Calculated properties

Formula; Space group; Case; Method; Result
BaSrZnS3; Pnma; -; r²SCAN+rVV10 and r²SCAN; average LO phonon energy 34 meV
Ni(BrO4)2·6H2O; P-3, No. 147; -; r²SCAN+rVV10 and HSE06; "optical permittivity ε_opt 2.54; refractive index (RI) 1.59; n_max − n_min 0.002; reflectivity below the band gap 0.053; electronic contribution to the polarizability 21.1 Å³ per formula unit; wavenumber of the highest-lying longitudinal polar phonon 3675 cm^-1"
CuZn2MnSe4; I-42m, No. 121; for T = 300 K; r2SCAN; "50% thermal conductivity accumulation frequency 36 cm^-1; 90% thermal conductivity accumulation frequency 85 cm^-1"
Sc2TiO5; Cmc21; at 300 K; r2SCAN; "heat-carrier mean free path (median) 51 nm; median group velocity v_g of the heat carriers 4.2 km s⁻¹; τ_median of heat-conducting phonons 8.9 ps"